DFT results

elementary step (CH3)3CNH2(ads) → (CH3)3CNH(ads) + H(ads) on Mo(110) at a toluene precoverage of 1.1 nm⁻², slab area 1.75 × 10⁻¹⁴ cm² per cell
functional: rev-vdW-DF2
remark: this method missed its lab check on clean surfaces' barriers; the clean surface's cell may differ in width
energy of the transition state less that on the clean surface, both relative to the gas: 0.10 eV

reaction SiHCl3* → SiCl3* + H* on Si-terminated NbSi2(10-12) precovered with 3.9 CH3O per nm², slab area 1.53 × 10⁻¹⁴ cm² per cell
functional: RPBE//rev-vdW-DF2
remark: the saddle is mainly another motion than the bond's breaking; the clean surface's value is doubtful
energy of the transition state less that on the clean surface, both relative to the gas: 0.18 eV

the reaction Si2Cl6* → SiCl2SiCl3* + Cl* on Ni/Si-terminated NiSi(111) precovered with 0.6 iPr-dad per nm², 1.54 nm² cell, iPr-dad: 1,4-diisopropyl-1,4-diazabutadiene
functional: optB88-vdW//rev-vdW-DF2
remark: the same calculation in rev-vdW-DF2 missed its lab check on clean surfaces' barriers; the clean surface's cell may differ in width
energy of the transition state less that on the clean surface, both relative to the gas: -0.04 eV

the reaction SiH3N(CH3)2* → N(CH3)2* + SiH3* on Si-terminated CoSi2(111) precovered with 2.7 Me-amd per nm², 1.49 nm² cell, Me-amd: N,N'-dimethylacetamidinate
functional: optB88-vdW//rev-vdW-DF2
remark: the same calculation in rev-vdW-DF2 missed its lab check on clean surfaces' barriers; the layer has a lower arrangement that the search missed; the layer rearranges into a higher form than its reference, and a lower one may exist; only an estimate, as no saddle converged; it binds differently on the clean surface; the clean surface's cell may differ in width; the clean surface's value is doubtful
energy of the transition state less that on the clean surface, both relative to the gas: 0.89 eV

reaction Ta(CH3)3Cl2* → Ta(CH3)2Cl2* + CH3* on Al-terminated Al3Ta(110) precovered with 3.6 CH3CH(CH2)CH3 per nm², slab area 1.4 × 10⁻¹⁴ cm² per cell
functional: RPBE//rev-vdW-DF2
remark: it binds differently on the clean surface; DFT didn't follow the whole path; the clean surface's value is doubtful
energy of the transition state less that on the clean surface, both relative to the gas: 1.42 eV

the reaction SiH2I2* → SiHI2* + H* on Ru/Si-terminated CsCl-type RuSi(110) precovered with 5.1 I per nm², 0.97 nm² cell
functional: RPBE//rev-vdW-DF2
remark: it binds differently on the clean surface; the clean surface's value is doubtful
energy of the transition state less that on the clean surface, both relative to the gas: 2.35 eV

the reaction HI* → H* + I* on Ru(0001) precovered with 6.9 CH3 per nm², 1.02 nm² cell
functional: optB88-vdW//rev-vdW-DF2
remark: the same calculation in rev-vdW-DF2 missed its lab check on clean surfaces' barriers; the saddle has no imaginary mode on a rigid slab; the clean surface's value is doubtful; the saddle is mainly another motion than the bond's breaking; it binds differently on the clean surface
energy of the transition state less that on the clean surface, both relative to the gas: 0.64 eV

dissociation of adsorbed SiH2I2 into adsorbed SiHI2 and H on Co/Si-terminated CoSi(100) with 8.5 preadsorbed Cl atoms per nm², slab area 1.17 × 10⁻¹⁴ cm² per cell
functional: optB88-vdW//rev-vdW-DF2
remark: the same calculation in rev-vdW-DF2 missed its lab check on clean surfaces' barriers; the layer rearranges into a higher form than its reference, and a lower one may exist; it binds differently on the clean surface; the clean surface's value is doubtful
energy of the transition state less that on the clean surface, both relative to the gas: 3.48 eV

reaction Ni(CH2CHCH2)(Cp)* → Ni(Cp)* + CH2CHCH2* on Al/Ni-terminated NiAl(110) precovered with 22.4 Ni per nm², slab area 0.94 × 10⁻¹⁴ cm² per cell
functional: optB88-vdW//rev-vdW-DF2
remark: the same calculation in rev-vdW-DF2 missed its lab check on clean surfaces' barriers; the surface itself rearranges; the layer rearranges into a higher form than its reference, and a lower one may exist; only an estimate, as no saddle converged; it binds differently on the clean surface; the clean surface's value is doubtful
energy of the transition state less that on the clean surface, both relative to the gas: -3.67 eV

reaction Ir(hfac)(CO)2* → Ir(CO)2* + hfac* on Ir(211) precovered with 2.2 B per nm², 1.82 nm² cell, hfac: hexafluoroacetylacetonate
functional: r2SCAN+rVV10//rev-vdW-DF2
remark: the same calculation in rev-vdW-DF2 missed its lab check on clean surfaces' barriers; DFT didn't follow the whole path; it binds differently on the clean surface
energy of the transition state less that on the clean surface, both relative to the gas: 1.59 eV

surface reaction SiH3Cl_ad → SiH2Cl_ad + H_ad on Si-terminated WSi2(112) (tetragonal phase) in the presence of 8.0 coadsorbed Cl per nm², slab area 1.24 × 10⁻¹⁴ cm² per cell
functional: optB88-vdW//rev-vdW-DF2
remark: the same calculation in rev-vdW-DF2 missed its lab check on clean surfaces' barriers; the layer has a lower arrangement that the search missed; the surface itself rearranges; the layer rearranges into a higher form than its reference, and a lower one may exist; may include a further rebuilding of the surface; the clean surface's value is doubtful; it binds differently on the clean surface
energy of the transition state less that on the clean surface, both relative to the gas: 1.09 eV

reaction Rh(EtCp)(cod)* → Rh(cod)* + (EtCp)* on Rh(111) precovered with 5.7 CO per nm², 1.57 nm² cell, cod: 1,5-cyclooctadiene
functional: RPBE//rev-vdW-DF2
remark: the clean surface's value is doubtful; the saddle is mainly another motion than the bond's breaking
energy of the transition state less that on the clean surface, both relative to the gas: -0.90 eV

surface reaction SiHCl3_ad → SiHCl2_ad + Cl_ad on Si-terminated MoSi2(112) (tetragonal phase) in the presence of 12.1 coadsorbed O per nm², slab area 1.24 × 10⁻¹⁴ cm² per cell
functional: optB88-vdW//rev-vdW-DF2
remark: the same calculation in rev-vdW-DF2 missed its lab check on clean surfaces' barriers; the layer has a lower arrangement that the search missed; the surface itself rearranges; may include a further rebuilding of the surface; the barrier may be too low, as DFT didn't follow the whole path; it binds differently on the clean surface
energy of the transition state less that on the clean surface, both relative to the gas: 0.42 eV

reaction Ti(N(CH3)2)2Cl2* → Ti(N(CH3)2)Cl2* + N(CH3)2* on Si-terminated C54-TiSi2(111) precovered with 5.1 I per nm², slab area 1.36 × 10⁻¹⁴ cm² per cell
functional: RPBE//rev-vdW-DF2
remark: the surface itself rearranges; only an estimate, as no saddle converged; it binds differently on the clean surface
energy of the transition state less that on the clean surface, both relative to the gas: 1.98 eV

the reaction Si2H6* + F* → SiH3SiH2* + HF* on Si-terminated Mo3Si(110) precovered with 14.8 F per nm², 1.35 nm² cell
functional: optB88-vdW//rev-vdW-DF2
remark: the same calculation in rev-vdW-DF2 missed its lab check on clean surfaces' barriers; the layer has a lower arrangement that the search missed; the barrier may be too high, as the path starts above the reactants' lowest state; the surface itself rearranges; the layer rearranges into a higher form than its reference, and a lower one may exist; may include a further rebuilding of the surface; the clean surface was searched harder than the layer; it binds differently on the clean surface
energy of the transition state less that on the clean surface, both relative to the gas: 2.44 eV